Crystal; Space group; Case; Functional; Remark; Result
an isolated pair of neutral O and Ne atoms; -; lowest electronic state found, relative to the separate atoms; scalar-relativistic PBE0; not checked against measurements; "two-body interaction energy at 0.7 Å separation 65.17 eV; two-body interaction energy at 0.8 Å separation 37.32 eV; two-body interaction energy at 0.9 Å separation 22.22 eV; two-body interaction energy at 1 Å separation 13.87 eV; two-body interaction energy at 1.1 Å separation 9.130 eV; two-body interaction energy at 1.2 Å separation 6.369 eV"
HCOOH* dissociation into HCO* and OH* on Rh(111); -; -; RPBE//rev-vdW-DF2; not checked against measurements; energy change of the surface reaction, each species adsorbed on its own 0.39 eV
monoclinic (P21/c) HfO2 with Y on 6.25% of the cation sites and compensating vacancies on 1.56% of the O sites; -; clamped to the polar phase's (111) plane at +3% biaxial strain, in its own lowest orientation, one quasi-random Hf30Y2O63 cell; DFT (PBEsol); not checked against measurements; "pseudocubic lattice parameter, shortest axis 4.976 Å; intermediate axis length of the pseudocubic unit cell 5.143 Å; longest pseudocubic lattice constant 5.333 Å"
AlMe3 adsorbed on α-cristobalite SiO2(101) with 4.9 single silanols per nm²; -; coverage 0.61 per nm², intact; ωB97M-V//r2SCAN+rVV10; "the same calculation in r2SCAN+rVV10 missed its lab check; counts from the monomer, though the vapour can be largely dimers"; ΔE_ads (negative means binding) -1.11 eV
gas-phase reaction Hf(NMe2)3(OSiH3) → Hf(NMe2)2(OSiH3) + NMe2; -; -; r2SCAN-D4//PBE0-D3(BJ); not checked against measurements; reaction enthalpy for bond cleavage at 298 K 364.2 kJ mol⁻¹
surface reaction CH₂CH(ads) + O(ads) → C₂H₂(ads) + OH(ads) on Mo(321); -; -; rev-vdW-DF2; not checked against measurements; energy change of the surface reaction, each species adsorbed on its own -0.14 eV
the gas-phase dissociative ionization e⁻ + Te(NH2) → Te⁺ + NH2 + 2 e⁻; -; -; PBE0-D3(BJ)//ωB97X-D3(BJ); not checked against measurements; thermochemical threshold at 0 K 11.25 eV
activated complex of the gas-phase reaction in which Si₂H₆ silylates AlH(CH₃)₂ to yield AlH(SiH₃)(CH₃) and SiH₃CH₃; -; singlet path; ωB97X-D3(BJ); -; "length of the breaking Al–C bond 2.11 Å; Mayer bond order (MBO) of the Al–C bond being broken 0.55; breaking-bond distance r(Si–Si) 2.64 Å; Mayer bond order of the breaking Si-Si bond 0.54; Al···Si separation in the nascent bond 2.50 Å; forming-bond Al-Si Mayer BO 0.48"
Al/Sc-terminated Al₃Sc(111) with adsorbed CH₃C(CH₂)CH₃; -; -; optB88-vdW//rev-vdW-DF2; the same calculation in rev-vdW-DF2 missed its lab check; "binding energy to the surface (negative if bound) -0.69 eV; formation energy with CH₄(g) and H₂(g) as reference states 2.58 eV"
GeCl₄ + SiH₂I₂ → GeCl₃I + SiH₂ClI (gas-phase ligand exchange); -; -; ωB97X-D3(BJ); -; "R_Ge–Cl (reacting bond in reactant 1) 2.11 Å; Ge–Cl Mayer bond order in the first reactant (reacting bond) 1.12; Ge partial charge in the first reactant (Hirshfeld scheme) 0.42 e; separation between the Si and I atoms of the second reactant's reacting bond 2.41 Å; Si-I Mayer BO (reacting bond, reactant 2) 1.18; q(Si) (Hirshfeld, second reactant) 0.24 e"
(Mg, Ti) co-doped layered hexagonal GaN with 8.33% Mg and 8.33% Ti on the cation sites, layers held flat; -; stress-free, one quasi-random Ga40Mg4Ti4N48 cell; DFT-LDA; not checked against measurements; "a lattice parameter 3.315 Å; cell parameter c 4.571 Å"
an intermediate of the gas-phase oxygen transfer WO3 + CO → WO2 + CO2; -; singlet, with both the old and the new bonds; ωB97M-V//ωB97X-D3(BJ); not checked against measurements; ΔH_298 with respect to the isolated reactants -77.0 kJ mol⁻¹
a-InGaZnO₄ (cooling rate 270 K/ps); -; "In atom (bonded to 6 O; 3.90 Å from the defect) at interstitial H (charge -1; as H on metal; nearest metals Ga at 1.7 Å, Zn at 1.8 Å, Zn at 2.6 Å, In at 3.0 Å and Ga at 3.1 Å)"; HSE06 on r2SCAN geometries; "such values missed their lab check, which had only other elements; a learned potential made the glass; usually not the lowest form at this charge"; ¹¹⁵In C_Q 201 MHz
hydroxylated α-Al2O3(0001), with 15.3 bridging OH per nm²; -; "surface Al atom (bonded to 5 O; 1.4 Å below the adsorbate-free surface's top heavy atom) beside intact adsorbed BCl3, coverage 0.73 per nm²"; r2SCAN ΔSCF on r2SCAN+rVV10 geometries; "its lab check passed, but had no case like this; its calibration, in a metal, may not carry over; a bond of the surface opens"; Al 2p3/2 binding energy (referenced to the vacuum level of the adsorbate-free surface, calibrated to one measured line) 78.00 eV
bare Ru(0001); -; AlCl3 adsorbed, 1.01 nm² cell; transition-state theory on optB88-vdW//r2SCAN+rVV10; not checked against measurements; "kB T² d ln k_des/dT for molecular desorption at 250 °C 2.15 eV; log10[k_des,mol (s⁻¹)] at 150 °C -9.2; log10[k_des,mol (s⁻¹)] at 250 °C -4.3; log10[k_des,mol (s⁻¹)] at 350 °C -0.9; log10[k_des,mol (s⁻¹)] at 450 °C 1.4"
otherwise H-covered Ge(110); -; reaction SiH4(g) → SiH3* + H* (dissociative adsorption) at two bonded surface atoms (bare Ge and bare Ge), 1.36 nm² cell; transition-state theory on HSE06-D3(BJ)//r2SCAN+rVV10; r2SCAN+rVV10 missed its lab check on barriers; "log₁₀ of the rate of crossing the barrier from the gas, per free site, in s⁻¹, at p = 1 Torr and T = 300 °C -0.8; log₁₀ of the rate of crossing the barrier from the gas, per free site, in s⁻¹, at p = 1 Torr and T = 400 °C -0.3; log₁₀ of the rate of crossing the barrier from the gas, per free site, in s⁻¹, at p = 1 Torr and T = 500 °C 0.1; log10(k/s⁻¹) from the adsorbed state at 300 °C 4.8; log10(k/s⁻¹) from the adsorbed state at 400 °C 5.8; log10(k/s⁻¹) from the adsorbed state at 500 °C 6.5"
MoF₆ on unpassivated, bare W(110); -; coverage 0.88 per nm², intact; vdW-DF2; "the same calculation in r2SCAN+rVV10 missed its lab check; partly dissociated, with a bond stretched by over 18%; at best metastable, as a reacted form is lower in r2SCAN+rVV10"; ΔE_ads (negative means binding) -2.57 eV
gas-phase reaction GaMe2(SiMe3) → GaMe2 + SiMe3; -; -; a collision-limit estimate on PBE0-D3(BJ); not checked against measurements; "common logarithm of an upper bound on the high-pressure-limit rate constant in s⁻¹ at 200 °C -12.4; common logarithm of an upper bound on the high-pressure-limit rate constant in s⁻¹ at 300 °C -7.1; common logarithm of an upper bound on the high-pressure-limit rate constant in s⁻¹ at 400 °C -3.4"
monoclinic HfO₂; P2₁/c, No. 14; interstitial Co atom (Coᵢ), net spin 2 μB at charge +1 and 1 μB at charge 0, in a metastable form at charge +1; HISS; "the host also self-traps holes; such values missed their lab check"; vertical emission energy for radiative capture of a hole by the defect in charge state 0 3.94 eV
gaseous AlEt3⁺; -; doublet, cation of: triethylaluminium; ωB97X-D3(BJ); -; "Al Hirshfeld charge 0.69 e; least positive Hirshfeld charge on one ethyl ligand -0.02 e; most positive Hirshfeld charge on one ethyl ligand 0.35 e; Al Hirshfeld spin population 0.12; lowest Hirshfeld spin population on one ethyl ligand 0.07; highest Hirshfeld spin population on one ethyl ligand 0.75"
clean (10-10)-oriented AlN surface; -; "surface Al atom (bonded to 4 N, and to Al of the adsorbate; 1.1 Å below the adsorbate-free surface's top heavy atom) beside intact adsorbed AlCl3, coverage 1.08 per nm²"; PBEsol ΔSCF on r2SCAN+rVV10 geometries; "its lab check passed, but had no case like this; at best metastable, as a reacted form is lower"; Al 2p3/2 chemical shift referenced to the substrate's own Al 2p3/2 line 0.05 eV
dissociation of adsorbed SiFI₃ into adsorbed SiI₃ and an adsorbed F atom on Si-terminated MnP-type RhSi(011) (axes b < a < c); -; -; r2SCAN+rVV10//rev-vdW-DF2; "the same calculation in rev-vdW-DF2 missed its lab check; the path may rise further; only an estimate, as no saddle converged; a reactant or product has no intact minimum; further bonds break past the saddle"; "activation barrier relative to the adsorbed reactant 0.42 eV; Ea,app (from the gas-phase reactant) -0.49 eV"
gas-phase reaction Al(Me-amd)Cl2 → Al(CH3)Cl2 + CH3NCNCH3; -; Me-amd: N,N'-dimethylacetamidinate; PBE0-D3(BJ); a bond opens before this saddle, over an unknown barrier; "magnitude of the imaginary frequency at the transition state 407 cm^-1; d(C–C) at the saddle point for the bond being cleaved 2.106 Å; Al-N separation at the saddle point for the dissociating bond 1.842 Å; length of the forming Al-C bond in the transition state 2.063 Å"
amorphous GaZnO_x (Ga/Zn = 2/1); -; "O atom (neighbours Ga at 1.81 Å (which has 4 O), Zn at 1.88 Å (4 O), Ga at 1.88 Å (3 O); 2.51 Å from the defect) at an O vacancy holding one H (charge 0; as H on metal; the missing O was bonded to 2 Ga and 2 Zn; nearest metals Ga at 1.9 Å, Zn at 2.1 Å, Ga at 2.1 Å, Zn at 3.2 Å and Ga at 3.2 Å)"; r2SCAN meta-GGA; "not checked against measurements; a learned potential made the glass; this form is never the stable one in HSE06"; "Fermi contact coupling A_iso of ¹⁷O -21.8 MHz; ¹⁷O hyperfine tensor eigenvalue closest to zero -14.5 MHz; principal ¹⁷O HFCC (middle in magnitude) -14.8 MHz; principal ¹⁷O HFCC (largest in magnitude) -36.0 MHz"